Relaxed structures from a DFT study of Sc at the coincidence interface of Mo(110) with N-terminated TiN(111)

They can include metastable forms and reference structures, such as a clean host or a free molecule. Learned potentials proposed many of the starting structures, and made any amorphous part.

A slab (Mo82N52ScTi39), relaxed in r2SCAN with the first 40 atoms held:
174
Lattice="7.2762 2.5725 0 -1.819 12.8626 0 0 0 32.88" pbc="T T F"
Ti 1.447 0.794 12.41
Ti 2.827 3.326 12.444
Ti 5.783 3.336 12.438
Ti 1.125 11.125 12.406
Ti 4.052 11.103 12.439
Ti 2.544 13.684 12.387
Ti 5.472 13.695 12.376
Ti -0.108 3.313 12.483
Ti 4.223 5.902 12.506
Ti -0.28 8.522 12.495
Ti 5.615 8.504 12.55
Ti 1.272 5.947 12.568
Ti 2.655 8.497 12.605
N 1.364 2.379 13.618
N 4.292 2.438 13.577
N 1.12 12.862 13.637
N 5.439 15.36 13.578
N 2.763 4.922 13.72
N 5.657 4.893 13.733
N -0.326 10.363 13.742
N 4.077 12.933 13.737
N -0.099 4.889 13.768
N 4.308 7.502 13.803
N 2.532 10.395 13.789
N 5.403 10.395 13.829
N 1.118 7.726 13.937
Mo 1.327 3.854 15.044
Mo 4.039 3.883 15.068
Mo 5.771 6.43 15.09
Mo 2.882 6.502 15.072
Mo 1.113 11.383 15.127
Mo 5.624 13.909 15.115
Mo 2.06 1.147 15.241
Mo 6.667 3.719 15.226
Mo -0.511 8.806 15.199
Mo 3.935 11.397 15.161
Mo 2.918 13.994 15.183
Mo 0.17 6.25 15.302
Mo 4.79 8.903 15.285
Mo 2.164 9.014 15.379
N 1.362 2.516 6.519
N 4.303 2.508 6.507
N 5.698 5.094 6.538
N -0.303 10.194 6.533
N 1.09 12.778 6.503
N 4.032 12.771 6.515
N 5.424 15.36 6.5
N -0.176 5.085 6.577
N 2.76 5.092 6.558
N 1.23 7.635 6.587
N 4.165 7.645 6.587
N 2.635 10.193 6.555
N 5.572 10.198 6.574
Ti -0.105 1.63 7.283
Ti 2.833 1.625 7.273
Ti 1.299 4.21 7.331
Ti 4.234 4.208 7.303
Ti -0.385 11.911 7.28
Ti 2.557 11.912 7.297
Ti 5.498 11.915 7.321
Ti 3.952 14.485 7.273
Ti -0.235 6.781 7.385
Ti 2.702 6.784 7.379
Ti 5.639 6.787 7.359
Ti 1.163 9.346 7.35
Ti 4.103 9.349 7.372
N 1.432 0.797 8.807
N 2.819 3.378 8.849
N 5.766 3.376 8.822
N 1.159 11.055 8.846
N 2.554 13.647 8.806
N 5.497 13.635 8.82
N -0.118 3.372 8.877
N 1.288 5.933 8.917
N 4.218 5.938 8.901
N -0.246 8.485 8.899
N 2.692 8.491 8.92
N 5.625 8.498 8.921
N 4.093 11.053 8.874
Ti 1.372 2.464 9.946
Ti 5.44 15.339 9.95
Ti 4.322 2.474 9.951
Ti 5.705 5.048 9.968
Ti 2.76 5.055 10.001
Ti -0.302 10.2 9.985
Ti 2.643 10.196 10.017
Ti 5.591 10.204 10.05
Ti 1.106 12.768 9.954
Ti 4.035 12.773 9.964
Ti -0.168 5.066 10.06
Ti 1.249 7.634 10.095
Ti 4.177 7.643 10.089
N -0.066 1.633 11.197
N 2.874 1.64 11.173
N 4.273 4.203 11.226
N -0.345 11.935 11.176
N 2.589 11.936 11.207
N 5.526 11.936 11.243
N 3.993 14.505 11.169
N 1.329 4.203 11.272
N -0.211 6.778 11.333
N 2.729 6.773 11.337
N 5.67 6.769 11.3
N 1.194 9.359 11.295
N 4.12 9.353 11.33
Mo 2.981 2.504 17.343
Mo 5.728 2.488 17.346
Mo 0.259 2.511 17.375
Mo 2.1 5.069 17.39
Mo 4.808 5.091 17.379
Mo -0.625 12.755 17.378
Mo 2.094 12.758 17.408
Mo 4.815 12.756 17.416
Mo -0.647 5.046 17.467
Mo 1.177 7.622 17.496
Mo 3.91 7.615 17.479
Mo 0.252 10.206 17.456
Mo 2.998 10.225 17.514
Mo 5.718 10.211 17.488
Mo 2.08 1.203 19.622
Mo 1.192 3.768 19.633
Mo 3.919 3.762 19.633
Mo 6.632 3.773 19.621
Mo 2.982 14.062 19.636
Mo 0.272 6.335 19.68
Mo 3.004 6.332 19.67
Mo 5.739 6.329 19.659
Mo -0.653 8.919 19.683
Mo 2.08 8.914 19.692
Mo 4.815 8.911 19.696
Mo -1.581 11.504 19.655
Mo 1.149 11.493 19.656
Mo 3.886 11.5 19.68
Mo 3.009 2.506 21.837
Mo -0.671 12.759 21.84
Mo 0.262 2.472 21.879
Mo 5.718 2.488 21.897
Mo 2.098 5.046 21.877
Mo -0.64 5.051 21.886
Mo 4.824 5.056 21.87
Mo 1.176 7.626 21.896
Mo 3.908 7.625 21.893
Mo 0.249 10.211 21.888
Mo 2.989 10.204 21.893
Mo 5.719 10.2 21.897
Mo 2.081 12.793 21.884
Mo 4.797 12.775 21.88
Sc 2.08 1.197 24.112
Mo 1.163 3.8 24.121
Mo 3.931 3.757 24.144
Mo 6.587 3.766 24.145
Mo 0.269 6.336 24.14
Mo 3.008 6.333 24.119
Mo 5.729 6.341 24.134
Mo -0.661 8.92 24.12
Mo 2.079 8.915 24.142
Mo 4.813 8.912 24.136
Mo -1.59 11.5 24.147
Mo 1.18 11.455 24.124
Mo 3.892 11.487 24.137
Mo 3.029 14.065 24.146
Mo 0.359 2.55 26.211
Mo 1.174 7.628 26.242
Mo 1.983 12.706 26.213
Mo 2.97 2.62 26.297
Mo -0.627 5.072 26.266
Mo 2.152 5.053 26.264
Mo 4.803 5.137 26.26
Mo 3.937 7.605 26.264
Mo 0.193 10.202 26.263
Mo 2.973 10.181 26.265
Mo 5.686 10.22 26.263
Mo -0.627 12.636 26.297
Mo 4.815 12.689 26.258

A slab (Mo82N52ScTi39), relaxed in r2SCAN with the first 40 atoms held:
174
Lattice="7.2762 2.5725 0 -1.819 12.8626 0 0 0 32.88" pbc="T T F"
Ti 1.447 0.794 12.41
Ti 2.827 3.326 12.444
Ti 5.783 3.336 12.438
Ti 1.125 11.125 12.406
Ti 4.052 11.103 12.439
Ti 2.544 13.684 12.387
Ti 5.472 13.695 12.376
Ti -0.108 3.313 12.483
Ti 4.223 5.902 12.506
Ti -0.28 8.522 12.495
Ti 5.615 8.504 12.55
Ti 1.272 5.947 12.568
Ti 2.655 8.497 12.605
N 1.364 2.379 13.618
N 4.292 2.438 13.577
N 1.12 12.862 13.637
N 5.439 15.36 13.578
N 2.763 4.922 13.72
N 5.657 4.893 13.733
N -0.326 10.363 13.742
N 4.077 12.933 13.737
N -0.099 4.889 13.768
N 4.308 7.502 13.803
N 2.532 10.395 13.789
N 5.403 10.395 13.829
N 1.118 7.726 13.937
Mo 1.327 3.854 15.044
Mo 4.039 3.883 15.068
Mo 5.771 6.43 15.09
Mo 2.882 6.502 15.072
Mo 1.113 11.383 15.127
Mo 5.624 13.909 15.115
Mo 2.06 1.147 15.241
Mo 6.667 3.719 15.226
Mo -0.511 8.806 15.199
Mo 3.935 11.397 15.161
Mo 2.918 13.994 15.183
Mo 0.17 6.25 15.302
Mo 4.79 8.903 15.285
Mo 2.164 9.014 15.379
N 1.363 2.516 6.519
N 4.303 2.508 6.507
N 5.698 5.094 6.538
N -0.303 10.194 6.533
N 1.09 12.778 6.503
N 4.032 12.771 6.515
N 5.425 15.36 6.5
N -0.176 5.085 6.577
N 2.76 5.092 6.558
N 1.23 7.635 6.588
N 4.165 7.645 6.587
N 2.635 10.193 6.555
N 5.572 10.198 6.574
Ti -0.105 1.63 7.283
Ti 2.834 1.625 7.274
Ti 1.299 4.21 7.331
Ti 4.235 4.208 7.304
Ti -0.384 11.911 7.28
Ti 2.557 11.912 7.297
Ti 5.498 11.915 7.321
Ti 3.952 14.485 7.273
Ti -0.235 6.781 7.385
Ti 2.702 6.784 7.379
Ti 5.639 6.786 7.36
Ti 1.163 9.346 7.35
Ti 4.104 9.349 7.372
N 1.431 0.797 8.807
N 2.819 3.378 8.849
N 5.766 3.375 8.823
N 1.158 11.055 8.845
N 2.554 13.647 8.806
N 5.496 13.635 8.82
N -0.118 3.372 8.877
N 1.287 5.933 8.917
N 4.218 5.938 8.901
N -0.246 8.486 8.899
N 2.691 8.491 8.92
N 5.625 8.498 8.921
N 4.092 11.053 8.874
Ti 1.372 2.464 9.946
Ti 5.44 15.338 9.95
Ti 4.321 2.473 9.951
Ti 5.705 5.047 9.968
Ti 2.76 5.055 10.002
Ti -0.302 10.2 9.984
Ti 2.643 10.196 10.017
Ti 1.105 12.768 9.954
Ti 4.034 12.773 9.964
Ti -0.168 5.066 10.06
Ti 1.249 7.634 10.095
Ti 4.176 7.642 10.089
Ti 5.591 10.204 10.05
N -0.066 1.633 11.197
N 2.874 1.64 11.174
N 4.273 4.203 11.227
N -0.345 11.934 11.176
N 2.589 11.935 11.207
N 5.526 11.935 11.243
N 3.993 14.505 11.169
N 1.329 4.203 11.272
N -0.211 6.778 11.333
N 2.729 6.773 11.337
N 5.67 6.769 11.3
N 1.194 9.359 11.295
N 4.12 9.353 11.33
Mo 2.983 2.51 17.34
Mo 5.731 2.492 17.342
Mo 0.261 2.512 17.376
Mo 2.101 5.077 17.387
Mo 4.81 5.093 17.377
Mo -0.622 12.758 17.375
Mo 2.096 12.762 17.41
Mo 4.814 12.766 17.416
Mo -0.643 5.047 17.467
Mo 1.182 7.627 17.496
Mo 3.914 7.62 17.478
Mo 0.252 10.211 17.451
Mo 2.998 10.23 17.52
Mo 5.721 10.219 17.494
Mo 2.089 1.212 19.622
Mo 1.203 3.771 19.644
Mo 3.929 3.776 19.628
Mo 6.646 3.781 19.615
Mo 2.977 14.075 19.643
Mo 0.284 6.344 19.687
Mo 3.018 6.34 19.663
Mo 5.746 6.34 19.654
Mo -0.66 8.929 19.671
Mo 2.079 8.931 19.69
Mo 4.828 8.918 19.696
Mo -1.577 11.508 19.656
Mo 1.147 11.513 19.665
Mo 3.887 11.509 19.683
Mo 0.279 2.487 21.876
Mo 2.997 2.498 21.884
Mo 5.717 2.499 21.895
Mo -0.629 5.052 21.878
Mo 2.099 5.057 21.879
Mo 4.833 5.056 21.869
Mo 1.167 7.622 21.857
Mo 3.918 7.633 21.883
Mo 0.269 10.241 21.899
Mo 3.012 10.243 21.856
Mo 5.728 10.222 21.889
Mo -0.653 12.802 21.878
Mo 2.086 12.802 21.895
Mo 4.814 12.809 21.88
Mo 2.121 1.197 24.135
Mo 1.167 3.779 24.121
Mo 3.897 3.792 24.138
Mo 6.635 3.784 24.119
Mo 0.271 6.349 24.143
Mo 3.016 6.317 24.123
Mo 5.72 6.35 24.133
Mo -0.672 8.949 24.132
Sc 2.102 8.943 24.121
Mo 4.868 8.926 24.12
Mo -1.545 11.52 24.128
Mo 1.173 11.559 24.142
Mo 3.015 14.08 24.135
Mo 3.906 11.522 24.151
Mo 0.3 2.503 26.244
Mo 5.785 2.54 26.215
Mo 2.992 2.561 26.219
Mo 0.196 10.174 26.201
Mo -0.691 12.788 26.224
Mo -0.64 5.046 26.28
Mo 2.102 5.055 26.269
Mo 4.845 5.091 26.267
Mo 1.134 7.564 26.312
Mo 3.868 7.692 26.258
Mo 3.163 10.203 26.324
Mo 5.69 10.207 26.279
Mo 4.842 12.785 26.253

A slab (Mo83N52ScTi39), relaxed in r2SCAN with the first 40 atoms held:
175
Lattice="7.2762 2.5725 0 -1.819 12.8626 0 0 0 32.88" pbc="T T F"
Ti 1.447 0.794 12.41
Ti 2.827 3.326 12.444
Ti 5.783 3.336 12.438
Ti 1.125 11.125 12.406
Ti 4.052 11.103 12.439
Ti 2.544 13.684 12.387
Ti 5.472 13.695 12.376
Ti -0.108 3.313 12.483
Ti 4.223 5.902 12.506
Ti -0.28 8.522 12.495
Ti 5.615 8.504 12.55
Ti 1.272 5.947 12.568
Ti 2.655 8.497 12.605
N 1.364 2.379 13.618
N 4.292 2.438 13.577
N 1.12 12.862 13.637
N 5.439 15.36 13.578
N 2.763 4.922 13.72
N 5.657 4.893 13.733
N -0.326 10.363 13.742
N 4.077 12.933 13.737
N -0.099 4.889 13.768
N 4.308 7.502 13.803
N 2.532 10.395 13.789
N 5.403 10.395 13.829
N 1.118 7.726 13.937
Mo 1.327 3.854 15.044
Mo 4.039 3.883 15.068
Mo 5.771 6.43 15.09
Mo 2.882 6.502 15.072
Mo 1.113 11.383 15.127
Mo 5.624 13.909 15.115
Mo 2.06 1.147 15.241
Mo 6.667 3.719 15.226
Mo -0.511 8.806 15.199
Mo 3.935 11.397 15.161
Mo 2.918 13.994 15.183
Mo 0.17 6.25 15.302
Mo 4.79 8.903 15.285
Mo 2.164 9.014 15.379
Sc -0.132 3.412 5.281
N 4.295 2.537 6.489
N 1.273 2.59 6.455
N -0.159 4.981 6.513
N 5.788 5.146 6.482
N -0.3 10.202 6.525
N 2.638 10.198 6.547
N 1.084 12.812 6.492
N 4.035 12.781 6.507
N 5.426 15.397 6.537
N 2.766 5.08 6.59
N 1.23 7.62 6.568
N 4.199 7.631 6.616
N 5.587 10.188 6.559
Ti 2.837 1.635 7.276
Ti 4.258 4.212 7.329
Ti -0.373 11.904 7.312
Ti 2.555 11.919 7.31
Ti 5.502 11.918 7.337
Ti 3.946 14.472 7.303
Ti -0.234 6.794 7.385
Ti 2.699 6.809 7.417
Ti 1.161 9.351 7.363
Ti 4.098 9.373 7.395
Ti -0.083 1.552 7.494
Ti 1.384 4.265 7.565
Ti 5.582 6.841 7.568
N 1.432 0.817 8.775
N 2.829 3.377 8.807
N 5.756 3.39 8.795
N 1.148 11.062 8.814
N 4.088 11.052 8.843
N 5.49 13.636 8.798
N 2.544 13.661 8.766
N -0.106 3.378 8.917
N 1.287 5.93 8.878
N 4.235 5.935 8.883
N -0.248 8.474 8.856
N 2.69 8.489 8.893
N 5.641 8.491 8.886
Ti 1.381 2.49 10.014
Ti 4.32 2.506 9.965
Ti 5.719 5.07 10.041
Ti -0.311 10.194 9.992
Ti 2.632 10.199 10.03
Ti 1.097 12.784 9.957
Ti 4.027 12.775 9.968
Ti 5.445 15.336 9.988
Ti -0.159 5.069 10.116
Ti 2.792 5.09 10.07
Ti 1.244 7.627 10.098
Ti 4.166 7.657 10.126
Ti 5.585 10.195 10.061
N -0.06 1.629 11.212
N 2.883 1.638 11.18
N 4.275 4.202 11.243
N -0.342 11.928 11.177
N 2.585 11.937 11.201
N 5.521 11.934 11.237
N 3.991 14.5 11.172
N 1.336 4.212 11.291
N -0.213 6.789 11.339
N 5.669 6.779 11.317
N 1.19 9.358 11.291
N 4.113 9.36 11.334
N 2.725 6.788 11.351
Mo 2.982 2.507 17.337
Mo 5.73 2.49 17.341
Mo 0.259 2.513 17.374
Mo 2.1 5.076 17.389
Mo 4.808 5.093 17.383
Mo -0.622 12.757 17.374
Mo 2.096 12.764 17.407
Mo 4.817 12.764 17.418
Mo -0.644 5.05 17.469
Mo 1.178 7.625 17.495
Mo 3.91 7.621 17.485
Mo 0.257 10.209 17.454
Mo 3.002 10.23 17.52
Mo 5.721 10.218 17.493
Mo 2.087 1.211 19.626
Mo 1.204 3.776 19.637
Mo 3.926 3.779 19.625
Mo 6.645 3.781 19.618
Mo 2.981 14.074 19.646
Mo 0.278 6.341 19.682
Mo 3.012 6.345 19.664
Mo 5.743 6.34 19.655
Mo -0.656 8.92 19.678
Mo 2.083 8.925 19.695
Mo 4.821 8.915 19.697
Mo -1.576 11.505 19.653
Mo 1.149 11.503 19.663
Mo 3.886 11.506 19.679
Mo 0.265 2.49 21.862
Mo 2.987 2.494 21.876
Mo 5.714 2.488 21.882
Mo -0.632 5.061 21.89
Mo 2.097 5.052 21.887
Mo 4.818 5.061 21.865
Mo 1.186 7.635 21.895
Mo 3.915 7.634 21.897
Mo 0.272 10.224 21.883
Mo 3 10.214 21.888
Mo 5.728 10.222 21.902
Mo -0.648 12.793 21.865
Mo 2.09 12.81 21.882
Mo 4.82 12.797 21.886
Mo 2.11 1.194 24.103
Mo 1.198 3.785 24.11
Mo 3.944 3.77 24.126
Mo 6.646 3.797 24.05
Mo 0.275 6.353 24.139
Mo 3.009 6.353 24.14
Mo 5.751 6.353 24.149
Mo -0.655 8.923 24.116
Mo 4.814 8.923 24.144
Mo -1.572 11.531 24.12
Mo 1.165 11.492 24.061
Mo 3.871 11.518 24.133
Mo 2.998 14.076 24.146
Mo 2.071 8.927 24.155
Mo 0.363 2.441 26.23
Mo 3.073 2.58 26.188
Mo 2.119 5.071 26.235
Mo 4.884 5.059 26.211
Mo 2.935 10.225 26.214
Mo 5.7 10.208 26.235
Mo 0.173 10.262 26.235
Mo 4.747 12.691 26.2
Mo -0.627 5.057 26.26
Mo 1.176 7.65 26.258
Mo 3.915 7.639 26.258
Mo 0.602 12.763 26.4
Mo 5.367 15.385 26.406

A slab (Mo83N52ScTi39), relaxed in r2SCAN with the first 40 atoms held:
175
Lattice="7.2762 2.5725 0 -1.819 12.8626 0 0 0 32.88" pbc="T T F"
Ti 1.447 0.794 12.41
Ti 2.827 3.326 12.444
Ti 5.783 3.336 12.438
Ti 1.125 11.125 12.406
Ti 4.052 11.103 12.439
Ti 2.544 13.684 12.387
Ti 5.472 13.695 12.376
Ti -0.108 3.313 12.483
Ti 4.223 5.902 12.506
Ti -0.28 8.522 12.495
Ti 5.615 8.504 12.55
Ti 1.272 5.947 12.568
Ti 2.655 8.497 12.605
N 1.364 2.379 13.618
N 4.292 2.438 13.577
N 1.12 12.862 13.637
N 5.439 15.36 13.578
N 2.763 4.922 13.72
N 5.657 4.893 13.733
N -0.326 10.363 13.742
N 4.077 12.933 13.737
N -0.099 4.889 13.768
N 4.308 7.502 13.803
N 2.532 10.395 13.789
N 5.403 10.395 13.829
N 1.118 7.726 13.937
Mo 1.327 3.854 15.044
Mo 4.039 3.883 15.068
Mo 5.771 6.43 15.09
Mo 2.882 6.502 15.072
Mo 1.113 11.383 15.127
Mo 5.624 13.909 15.115
Mo 2.06 1.147 15.241
Mo 6.667 3.719 15.226
Mo -0.511 8.806 15.199
Mo 3.935 11.397 15.161
Mo 2.918 13.994 15.183
Mo 0.17 6.25 15.302
Mo 4.79 8.903 15.285
Mo 2.164 9.014 15.379
Sc 1.427 0.799 5.245
N -1.756 12.839 6.449
N 1.005 12.851 6.437
N 1.391 2.398 6.45
N 4.315 2.495 6.539
N 2.762 5.071 6.536
N 2.632 10.222 6.541
N 4.028 12.796 6.496
N -0.157 5.069 6.559
N 5.737 5.078 6.566
N 1.236 7.638 6.576
N 4.169 7.645 6.577
N -0.3 10.228 6.569
N 5.576 10.204 6.565
Ti 1.305 4.21 7.324
Ti 4.235 4.227 7.342
Ti 2.564 11.919 7.289
Ti 5.495 11.898 7.348
Ti 3.982 14.49 7.302
Ti -0.227 6.779 7.395
Ti 2.703 6.783 7.388
Ti 5.638 6.807 7.383
Ti 1.176 9.333 7.379
Ti 4.105 9.35 7.382
Ti -0.159 1.687 7.5
Ti 2.925 1.677 7.523
Ti -0.357 11.833 7.496
N -0.098 3.356 8.837
N 2.824 3.368 8.808
N 5.783 3.362 8.806
N 1.154 11.081 8.812
N 4.082 11.069 8.833
N 2.561 13.648 8.767
N 5.484 13.652 8.796
N 1.444 0.799 8.851
N 1.287 5.917 8.873
N 4.218 5.929 8.874
N -0.251 8.484 8.873
N 2.682 8.497 8.884
N 5.623 8.49 8.885
Ti 1.381 2.477 10.018
Ti 4.353 2.515 10.006
Ti 2.76 5.05 10.013
Ti 5.695 5.074 10.021
Ti -0.302 10.181 10.029
Ti 2.631 10.201 10.024
Ti 1.114 12.786 10.002
Ti 4.034 12.788 9.969
Ti 5.454 15.363 10.005
Ti -0.173 5.051 10.058
Ti 1.24 7.622 10.095
Ti 4.166 7.643 10.098
Ti 5.586 10.197 10.059
N -0.069 1.64 11.216
N 2.884 1.646 11.192
N 4.266 4.212 11.241
N -0.339 11.932 11.19
N 2.596 11.933 11.212
N 5.522 11.929 11.244
N 3.998 14.5 11.184
N 1.327 4.212 11.276
N -0.217 6.776 11.327
N 2.725 6.774 11.332
N 5.667 6.777 11.303
N 1.196 9.351 11.294
N 4.113 9.353 11.324
Mo 2.982 2.507 17.337
Mo 5.73 2.49 17.34
Mo 0.259 2.513 17.373
Mo 2.1 5.075 17.389
Mo 4.807 5.093 17.384
Mo -0.622 12.757 17.374
Mo 2.096 12.765 17.407
Mo 4.817 12.764 17.417
Mo -0.645 5.05 17.47
Mo 1.178 7.624 17.495
Mo 3.91 7.621 17.485
Mo 0.257 10.21 17.453
Mo 3.002 10.23 17.519
Mo 5.721 10.218 17.493
Mo 2.086 1.21 19.626
Mo 1.204 3.775 19.637
Mo 3.925 3.779 19.625
Mo 6.644 3.781 19.618
Mo 2.98 14.074 19.646
Mo 0.277 6.341 19.682
Mo 3.011 6.345 19.664
Mo 5.743 6.34 19.655
Mo -0.656 8.92 19.678
Mo 2.081 8.925 19.695
Mo 4.82 8.915 19.697
Mo -1.576 11.505 19.652
Mo 1.148 11.503 19.663
Mo 3.885 11.506 19.679
Mo 0.264 2.489 21.861
Mo 2.987 2.494 21.876
Mo 5.713 2.488 21.882
Mo -0.633 5.061 21.89
Mo 2.096 5.052 21.887
Mo 4.817 5.061 21.866
Mo 1.185 7.634 21.895
Mo 3.913 7.633 21.897
Mo 0.27 10.224 21.883
Mo 2.999 10.214 21.888
Mo 5.727 10.222 21.902
Mo -0.649 12.793 21.864
Mo 2.089 12.81 21.881
Mo 4.819 12.796 21.886
Mo 2.109 1.193 24.102
Mo 1.197 3.784 24.11
Mo 3.942 3.769 24.126
Mo 6.645 3.797 24.051
Mo 0.273 6.352 24.139
Mo 3.008 6.352 24.139
Mo 5.749 6.352 24.149
Mo -0.657 8.923 24.116
Mo 4.813 8.922 24.144
Mo -1.574 11.531 24.12
Mo 1.163 11.491 24.061
Mo 3.87 11.517 24.133
Mo 2.997 14.075 24.146
Mo 2.07 8.926 24.155
Mo 0.362 2.44 26.23
Mo 3.071 2.579 26.187
Mo 2.117 5.071 26.234
Mo 4.882 5.058 26.211
Mo 2.933 10.224 26.215
Mo 5.698 10.208 26.235
Mo 0.172 10.261 26.235
Mo 4.745 12.689 26.2
Mo -0.628 5.056 26.259
Mo 1.175 7.649 26.258
Mo 3.913 7.638 26.258
Mo 0.6 12.762 26.4
Mo 5.365 15.384 26.406

A slab (Mo82N52ScTi39), relaxed in r2SCAN with the first 40 atoms held:
174
Lattice="7.2762 2.5725 0 -1.819 12.8626 0 0 0 32.88" pbc="T T F"
Ti 1.447 0.794 12.41
Ti 2.827 3.326 12.444
Ti 5.783 3.336 12.438
Ti 1.125 11.125 12.406
Ti 4.052 11.103 12.439
Ti 2.544 13.684 12.387
Ti 5.472 13.695 12.376
Ti -0.108 3.313 12.483
Ti 4.223 5.902 12.506
Ti -0.28 8.522 12.495
Ti 5.615 8.504 12.55
Ti 1.272 5.947 12.568
Ti 2.655 8.497 12.605
N 1.364 2.379 13.618
N 4.292 2.438 13.577
N 1.12 12.862 13.637
N 5.439 15.36 13.578
N 2.763 4.922 13.72
N 5.657 4.893 13.733
N -0.326 10.363 13.742
N 4.077 12.933 13.737
N -0.099 4.889 13.768
N 4.308 7.502 13.803
N 2.532 10.395 13.789
N 5.403 10.395 13.829
N 1.118 7.726 13.937
Mo 1.327 3.854 15.044
Mo 4.039 3.883 15.068
Mo 5.771 6.43 15.09
Mo 2.882 6.502 15.072
Mo 1.113 11.383 15.127
Mo 5.624 13.909 15.115
Mo 2.06 1.147 15.241
Mo 6.667 3.719 15.226
Mo -0.511 8.806 15.199
Mo 3.935 11.397 15.161
Mo 2.918 13.994 15.183
Mo 0.17 6.25 15.302
Mo 4.79 8.903 15.285
Mo 2.164 9.014 15.379
Sc 2.556 13.639 5.246
N 4.335 2.386 6.44
N 3.948 12.838 6.449
N 1.403 2.497 6.548
N 2.782 5.074 6.54
N 5.702 5.07 6.516
N -0.305 10.216 6.514
N 1.188 12.826 6.451
N 5.438 15.344 6.533
N -0.171 5.08 6.567
N 1.236 7.637 6.577
N 4.17 7.646 6.576
N 2.639 10.223 6.589
N 5.569 10.223 6.559
Ti -0.103 1.647 7.322
Ti 4.241 4.203 7.296
Ti -0.353 11.915 7.306
Ti 5.509 11.918 7.313
Ti 1.299 4.227 7.355
Ti -0.232 6.779 7.393
Ti 2.711 6.779 7.39
Ti 5.641 6.781 7.369
Ti 1.161 9.325 7.377
Ti 4.118 9.333 7.399
Ti 2.782 1.681 7.493
Ti 2.585 11.829 7.511
Ti 4.046 14.532 7.523
N 1.448 0.782 8.791
N -0.117 3.361 8.849
N 2.841 3.36 8.807
N 5.768 3.365 8.785
N 1.148 11.072 8.821
N 4.087 11.077 8.839
N 2.567 13.649 8.85
N 5.501 13.639 8.781
N 1.286 5.923 8.88
N 4.22 5.92 8.86
N -0.256 8.499 8.854
N 2.686 8.489 8.893
N 5.617 8.5 8.886
Ti 1.362 2.491 9.998
Ti 4.33 2.485 10.012
Ti 2.756 5.04 10.008
Ti 5.704 5.047 9.982
Ti -0.307 10.213 9.992
Ti -1.802 12.805 9.999
Ti 1.121 12.785 10.007
Ti 4.042 12.782 10.015
Ti -0.177 5.067 10.068
Ti 1.241 7.626 10.098
Ti 4.169 7.629 10.09
Ti 2.644 10.173 10.065
Ti 5.58 10.206 10.058
N -0.072 1.641 11.213
N 2.872 1.646 11.191
N 4.271 4.211 11.231
N -0.34 11.93 11.191
N 2.594 11.933 11.221
N 5.534 11.931 11.247
N 4.004 14.511 11.187
N 1.325 4.208 11.275
N -0.217 6.778 11.327
N 2.724 6.771 11.33
N 5.667 6.771 11.296
N 4.12 9.345 11.33
N 1.19 9.353 11.297
Mo 2.977 2.506 17.339
Mo 5.726 2.487 17.34
Mo 0.255 2.51 17.374
Mo 2.098 5.073 17.384
Mo 4.802 5.094 17.38
Mo -0.626 12.75 17.378
Mo 2.091 12.759 17.409
Mo 4.811 12.76 17.421
Mo -0.651 5.051 17.473
Mo 1.173 7.625 17.498
Mo 3.905 7.619 17.481
Mo 0.25 10.205 17.452
Mo 2.993 10.229 17.52
Mo 5.715 10.217 17.491
Mo 2.078 1.201 19.618
Mo 1.192 3.762 19.638
Mo 3.919 3.766 19.623
Mo 6.635 3.774 19.611
Mo -1.582 11.5 19.649
Mo 2.973 14.062 19.643
Mo 0.267 6.332 19.672
Mo 2.994 6.341 19.668
Mo 5.729 6.335 19.651
Mo -0.665 8.917 19.683
Mo 2.069 8.923 19.7
Mo 4.805 8.918 19.698
Mo 1.143 11.498 19.67
Mo 3.878 11.5 19.68
Mo 0.262 2.473 21.855
Mo 2.985 2.481 21.872
Mo 5.702 2.478 21.884
Mo 2.089 5.047 21.867
Mo 4.812 5.05 21.86
Mo -0.641 5.057 21.873
Mo 1.178 7.641 21.904
Mo 3.902 7.629 21.889
Mo 0.254 10.224 21.901
Mo 2.981 10.211 21.908
Mo 5.718 10.205 21.891
Mo -0.666 12.785 21.875
Mo 2.063 12.789 21.888
Mo 4.789 12.777 21.894
Mo 2.085 1.185 24.121
Mo 1.161 3.761 24.095
Mo 3.887 3.768 24.119
Mo 6.601 3.766 24.108
Mo 0.278 6.345 24.12
Mo 2.995 6.339 24.123
Mo 5.726 6.344 24.097
Mo -0.65 8.927 24.124
Mo 4.789 8.931 24.134
Mo -1.577 11.481 24.118
Mo 1.167 11.482 24.132
Mo 3.875 11.502 24.131
Mo 2.968 14.05 24.139
Mo 2.083 8.928 24.154
Mo 0.259 2.497 26.233
Mo 5.759 2.516 26.199
Mo 2.977 2.566 26.208
Mo -0.649 5.043 26.235
Mo 2.08 5.016 26.241
Mo 4.809 5.097 26.241
Mo 3.907 7.547 26.213
Mo 1.121 7.599 26.203
Mo 0.137 10.218 26.189
Mo 5.76 10.16 26.202
Mo -0.714 12.817 26.199
Mo 4.902 12.76 26.188
